First-principles data

zinc-blende MnN by HISS → theoretical electronic band gap 0.00 eV
Al5Sb3As2 [Cm] by HSE06 → theoretical electronic band gap 1.68 eV
Pt2CuAl3 [P-3m1] by LDA → theoretical electronic band gap 0.00 eV
ZnSnSeO6 [P312], at the lattice parameters of CdSnSeO6 by HSE06 → theoretical electronic band gap 2.43 eV
C40 VSi2 [P6_222], (11-20) biaxial strain, ε = +1% by HSE06 → theoretical electronic band gap 0.00 eV; vs experiment: unstrained VSi2 (P6222): band gap = 0 eV (a metal, no gap)
CsRbLi2Br3Cl [Amm2] by WC → theoretical electronic band gap 4.42 eV
CaPdAuP2 [I-4m2] by r2SCAN+SOC → theoretical electronic band gap 0.00 eV
ordered W0.5Mo0.5Ru [Cmmm], at the lattice parameters of WMoPt2 by HSE12 → theoretical electronic band gap 0.00 eV
AlBrI2 [P-1] by HSE06+D3 → theoretical electronic band gap 4.25 eV
Sr2ScNbO6 [C2/m], [001]–[010] shear strain: +1.2% by HSE06 → theoretical electronic band gap 4.52 eV
Cd4SSe3 [Pm] by HSE06 → theoretical electronic band gap 1.62 eV
Ba2CaNbO6 [C2/m], -4.5% uniaxial strain parallel to [100] by HISS → theoretical electronic band gap 0.00 eV
Nb2Ru3Co [R-3m] by HSE03 → theoretical electronic band gap 0.00 eV
ScSnTe [P4/nmm], at 2 GPa by PBEsol+SOC → theoretical electronic band gap 0.00 eV
Zr2SnS2Se4 [P3m1], -2.4% uniaxial strain parallel to [11-20] by HSE06+D3(BJ) → theoretical electronic band gap 0.49 eV
Sc2CF2 MXene, at the lattice parameters of In2CF2 by r2SCAN+SOC → theoretical electronic band gap 1.56 eV